First-principles data

Within r2SCAN+rVV10, one NO molecule in organosilica glass (SiCOH) with equimolar CH3 and Si (model composition Si22C22O33H66) (at one cell's bottleneck, centred 1.91 Å from the nearest atom of the undisturbed glass, closest contact O to H 2.50 Å) (remark: the glass is a bond-switching model; the search can miss sites where the gas takes an electron or reacts; the top is approximate, as no saddle converged) is found to have a jump distance of 4.9 Å, a largest shift in position of a glass atom from before to after the hop of 0.7 Å, a migration energy E_m for that individual jump from its shallower side, computed with coarser settings of 0.13 eV and a migration energy E_m for that individual jump from its deeper side, computed with coarser settings of 0.21 eV.

Within r2SCAN+rVV10, one Kr atom in amorphous Y2Si2O7 (at one cell's bottleneck, in a ring of 2 Y, 3 Si and 5 O atoms, centred 1.69 Å from the nearest atom of the undisturbed glass, closest contact Kr to O 2.53 Å) (remark: a learned potential made the glass; bonds of the glass change) is found to have a jump distance of 3.9 Å, a largest shift in position of a glass atom from before to after the hop of 0.7 Å, a migration energy E_m for that individual jump from its shallower side, computed with coarser settings of 1.49 eV and a migration energy E_m for that individual jump from its deeper side, computed with coarser settings of 2.59 eV.

Within r2SCAN+rVV10, one H2O molecule in amorphous SnO2 network (at one cell's bottleneck, in a ring of 5 Sn and 5 O atoms, centred 0.96 Å from the nearest atom of the undisturbed glass, closest contact H to O 1.33 Å) (remark: a learned potential made the glass; bonds of the glass change; for the intact gas, which may also react with the glass; the barrier is only a lower bound for its path) is found to have a jump distance of 2.1 Å, a largest shift in position of a glass atom from before to after the hop of 0.7 Å, a migration energy E_m for that individual jump from its shallower side, computed with coarser settings of 0.12 eV and a migration energy E_m for that individual jump from its deeper side, computed with coarser settings of 1.49 eV.

Within r2SCAN+rVV10, one Ar atom in amorphous Sc2O3 network (at one cell's bottleneck, in a ring of 4 Sc and 4 O atoms, centred 1.71 Å from the nearest atom of the undisturbed glass, closest contact Ar to O 2.35 Å) (remark: a learned potential made the glass; bonds of the glass change; a lower path may be missing) is found to have a jump distance of 3.5 Å, a largest shift in position of a glass atom from before to after the hop of 0.9 Å, a migration energy E_m for that individual jump from its shallower side, computed with coarser settings of 1.98 eV and a migration energy E_m for that individual jump from its deeper side, computed with coarser settings of 2.38 eV.

Within r2SCAN+rVV10, one N2 molecule in amorphous Hf2Si2O5N2 network (at one cell's bottleneck, in a ring of 1 Hf, 5 Si, 4 N and 2 O atoms, centred 2.15 Å from the nearest atom of the undisturbed glass, closest contact N to O 2.32 Å) (remark: a learned potential made the glass; for the intact gas, which may also react with the glass) is found to have a jump distance of 4.3 Å, a largest shift in position of a glass atom from before to after the hop of 0.6 Å, a migration energy E_m for that individual jump from its shallower side, computed with coarser settings of 0.68 eV and a migration energy E_m for that individual jump from its deeper side, computed with coarser settings of 1.66 eV.